{"compound": "CaSc3", "space_group": "P-6m2", "method": "DFT (r2SCAN)", "Im ε_inter at ħω = 3 eV": 6.2, "Im ε_inter at ħω = 5 eV": 2.9}
{"compound": "YCoIrB2", "space_group": "I-4m2", "method": "DFT (r2SCAN)", "Im ε_inter at ħω = 0.5 eV": 22, "Im ε_inter at ħω = 0.75 eV": 19, "Im ε_inter at ħω = 1 eV": 24, "Im ε_inter at ħω = 1.25 eV": 19, "Im ε_inter at ħω = 1.5 eV": 14, "Im ε_inter at ħω = 2 eV": 13}
{"compound": "ScRu2In", "space_group": "P4/mmm", "method": "DFT (r2SCAN)", "Im ε_inter at ħω = 3 eV": 15, "Im ε_inter at ħω = 5 eV": 9.7}
{"compound": "NbMn2B4", "space_group": "Immm", "method": "DFT (r2SCAN)", "Im ε_inter at ħω = 0.5 eV": 41, "Im ε_inter at ħω = 0.75 eV": 35, "Im ε_inter at ħω = 1 eV": 34, "Im ε_inter at ħω = 1.25 eV": 31, "Im ε_inter at ħω = 1.5 eV": 29, "Im ε_inter at ħω = 2 eV": 24}
{"compound": "HfTiAsP", "space_group": "P-3m1", "method": "DFT (r2SCAN)", "Im ε_inter at ħω = 3 eV": 13, "Im ε_inter at ħω = 5 eV": 9.0}
{"compound": "Sr4Cu2Au5", "space_group": "P2/m", "method": "DFT (r2SCAN)", "Im ε_inter at ħω = 3 eV": 6.5, "Im ε_inter at ħω = 5 eV": 4.6}
{"compound": "La4Ir7Ge6", "space_group": "Im-3m", "method": "DFT (r2SCAN)", "Im ε_inter at ħω = 0.5 eV": 25, "Im ε_inter at ħω = 0.75 eV": 34, "Im ε_inter at ħω = 1 eV": 10, "Im ε_inter at ħω = 1.25 eV": 9.8, "Im ε_inter at ħω = 1.5 eV": 12, "Im ε_inter at ħω = 2 eV": 25}
{"compound": "MgPd8Zn2", "space_group": "C2/m", "method": "DFT (r2SCAN)", "Im ε_inter at ħω = 0.5 eV": 79, "Im ε_inter at ħω = 0.75 eV": 51, "Im ε_inter at ħω = 1 eV": 46, "Im ε_inter at ħω = 1.25 eV": 37, "Im ε_inter at ħω = 1.5 eV": 28, "Im ε_inter at ħω = 2 eV": 20}
{"compound": "Sc4Pd5Pt4", "space_group": "I4/m", "method": "DFT (r2SCAN)", "Im ε_inter at ħω = 3 eV": 16, "Im ε_inter at ħω = 5 eV": 9.3}
{"compound": "BaYZn2Ge2", "space_group": "P63/mmc", "method": "DFT (r2SCAN)", "Im ε_inter at ħω = 0.5 eV": 12, "Im ε_inter at ħω = 0.75 eV": 2.4, "Im ε_inter at ħω = 1 eV": 3.5, "Im ε_inter at ħω = 1.25 eV": 10, "Im ε_inter at ħω = 1.5 eV": 27, "Im ε_inter at ħω = 2 eV": 17}
{"compound": "VIr", "space_group": "Cmmm", "method": "DFT (r2SCAN)", "Im ε_inter at ħω = 3 eV": 34, "Im ε_inter at ħω = 5 eV": 12}
{"compound": "Rh3PdGe2", "space_group": "Pmc21", "method": "DFT (r2SCAN)", "Im ε_inter at ħω = 0.5 eV": 70, "Im ε_inter at ħω = 0.75 eV": 54, "Im ε_inter at ħω = 1 eV": 47, "Im ε_inter at ħω = 1.25 eV": 39, "Im ε_inter at ħω = 1.5 eV": 28, "Im ε_inter at ħω = 2 eV": 20}
{"compound": "Ba2SrRuO6", "space_group": "Fm-3m", "method": "DFT (r2SCAN)", "Im ε_inter at ħω = 0.5 eV": 1.1, "Im ε_inter at ħω = 0.75 eV": 0.13, "Im ε_inter at ħω = 1 eV": 0.17, "Im ε_inter at ħω = 1.25 eV": 0.51, "Im ε_inter at ħω = 1.5 eV": 0.94, "Im ε_inter at ħω = 2 eV": 3.0}
{"compound": "NiPdCuSn", "space_group": "F-43m", "method": "DFT (r2SCAN)", "Im ε_inter at ħω = 3 eV": 7.1, "Im ε_inter at ħω = 5 eV": 8.9}
{"compound": "Mg2AuGa3", "space_group": "Pmm2", "method": "DFT (r2SCAN)", "Im ε_inter at ħω = 0.5 eV": 44, "Im ε_inter at ħω = 0.75 eV": 25, "Im ε_inter at ħω = 1 eV": 29, "Im ε_inter at ħω = 1.25 eV": 26, "Im ε_inter at ħω = 1.5 eV": 17, "Im ε_inter at ħω = 2 eV": 29}
{"compound": "AsTeSe3", "space_group": "P21/m", "method": "r2SCAN+rVV10", "Im ε_inter at ħω = 0.5 eV": 19, "Im ε_inter at ħω = 0.75 eV": 18, "Im ε_inter at ħω = 1 eV": 22, "Im ε_inter at ħω = 1.25 eV": 19, "Im ε_inter at ħω = 1.5 eV": 17, "Im ε_inter at ħω = 2 eV": 24}